Computed values

Q: What does rev-vdW-DF2 give for ordered WSe$_{0.25}$Te$_{1.75}$ (space group P3m1)?
A: The theoretical density is 9.524 g/cm³, the average nearest-neighbor distance is 2.707 Å, the lattice parameter a is 3.505 Å, the length of lattice vector c is 27.98 Å and the avg. NN distance at the W site (6 neighbors) is 2.714 Å.